DFT results

Calculations on Co3Cu3NbV (P-4m2) with SevenNet-l3i5 (machine-learned potential) yield a G_Hill of 55.11 GPa, a Young's modulus E in the Hill approximation of 152.4 GPa, a C11 of 298.3 GPa, a C12 of 217.5 GPa, a C13 of 172.7 GPa and a C33 of 251.1 GPa.